Calculated properties

Compound  Space group  Functional  Result
Ti₂VNi₉  P4/mmm  DFT (r2SCAN)  mean Bader basin volume (Ti) 8.8 Å³; mean Bader basin volume (V) 9.3 Å³; mean Bader basin volume (Ni) 12.0 Å³
C₄H₈Br₄O₂Sn  Pbcn  r²SCAN+rVV10  mean Bader basin volume (Sn) 13.7 Å³; mean Bader basin volume (H) 6.1 Å³; mean Bader basin volume (C) 7.3 Å³; mean Bader basin volume (O) 11.2 Å³; mean Bader basin volume (Br) 38.6 Å³
Y6Ge2TeS3  C2/m  DFT (r2SCAN)  mean Bader basin volume (Y) 16.0 Å³; mean Bader basin volume (Ge) 34.0 Å³; mean Bader basin volume (Te) 37.4 Å³; mean Bader basin volume (S) 29.4 Å³
Ba₂Ag₃InSb₄  P4̄m2  r²SCAN+rVV10  mean Bader basin volume (Ba) 28.6 Å³; mean Bader basin volume (Ag) 23.0 Å³; mean Bader basin volume (In) 25.1 Å³; mean Bader basin volume (Sb) 32.4 Å³
K₂AcBiS₄  P2/m  r²SCAN+rVV10  mean Bader basin volume (K) 21.4 Å³; mean Bader basin volume (Bi) 23.0 Å³; mean Bader basin volume (Ac) 24.6 Å³; mean Bader basin volume (S) 34.9 Å³
Hf4Pd3Pt  Pm  DFT (r2SCAN)  mean Bader basin volume (Hf) 14.1 Å³; mean Bader basin volume (Pd) 22.3 Å³; mean Bader basin volume (Pt) 25.1 Å³
YNi₃P₂  C2/m  DFT (r2SCAN)  mean Bader basin volume (Y) 13.6 Å³; mean Bader basin volume (Ni) 11.4 Å³; mean Bader basin volume (P) 16.0 Å³
ScPd₇Si₂  I4/mmm  DFT (r2SCAN)  mean Bader basin volume (Sc) 10.0 Å³; mean Bader basin volume (Pd) 17.7 Å³; mean Bader basin volume (Si) 10.2 Å³
Hf₂NiPd₃  P4mm  DFT (r2SCAN)  mean Bader basin volume (Hf) 12.9 Å³; mean Bader basin volume (Ni) 14.8 Å³; mean Bader basin volume (Pd) 18.7 Å³
Ba₆Ga₅N  R3̄c  DFT (r2SCAN)  mean Bader basin volume (Ba) 31.6 Å³; mean Bader basin volume (Ga) 33.9 Å³; mean Bader basin volume (N) 19.5 Å³
BaSr₂Pt₇B₂  R3̄m  DFT (r2SCAN)  mean Bader basin volume (Ba) 20.1 Å³; mean Bader basin volume (Sr) 17.4 Å³; mean Bader basin volume (Pt) 20.8 Å³; mean Bader basin volume (B) 6.6 Å³
NbCoZn2  F-43m  DFT (r2SCAN)  mean Bader basin volume (Nb) 14.4 Å³; mean Bader basin volume (Co) 14.3 Å³; mean Bader basin volume (Zn) 12.9 Å³